{"compound": "Ni(111) with adsorbed Mo(CO)₆ and no other surface species or termination layer", "system": "non-dissociative adsorption, θ = 1.20 nm⁻²", "method": "r²SCAN+rVV10", "remark": "at best metastable, as a reacted form is lower in r2SCAN+rVV10", "shortest bond from adsorbate C to surface Ni [Å]": 1.80, "shortest bond from adsorbate O to surface Ni [Å]": 2.15, "largest change in Mo-C bond length on adsorption [Å]": 0.202, "largest change in C-O bond length on adsorption [Å]": 0.061}
{"compound": "trigonal Bi₂Pb₂Te₅", "space_group": "P3̄m1", "system": "cell and coordinates from the r²SCAN meta-GGA", "method": "PBEsol + Boltzmann transport with a constant mean free path", "remark": "the same calculation in r2SCAN missed its lab check; without dispersion, so weakly bound layers or chains may lie too far apart; its Fermi surface is small, so slight doping could change this greatly; it has a gap, or nearly one, in some functional, so may be no metal; so anisotropic that a polycrystal's value can lie far from the mean", "apparent carrier density from the size of the mean Hall coefficient at 295 K [×10²² cm⁻³]": 0.115, "Hall mobility at 295 K per nm of mean free path [cm²/(V s)]": 1.85}
{"compound": "iPrOH adsorbed on bare Ge(100), with buckled dimers (p(2×2))", "system": "non-dissociative adsorption, θ = 0.78 nm⁻²", "method": "rev-vdW-DF2//r²SCAN+rVV10", "remark": "the same calculation in r2SCAN+rVV10 missed its lab check", "adsorption energy (negative if bound) [eV]": -0.83}
{"compound": "ligand exchange reaction [Fe(NH₂OH)(H₂O)₅]²⁺ + NH₂OH → [Fe(NH₂OH)₂(H₂O)₄]²⁺ + H₂O in water", "system": "ligand, in any protonation state: hydroxylamine", "method": "r²SCAN-D4/SMD//B3LYP-D4 with no outer waters", "remark": "the same calculation in ωB97M-V/SMD missed its lab check; the method's mean absolute error on like measurements is 8.8 log units", "log10 of the binding constant at 25 °C": 1.9}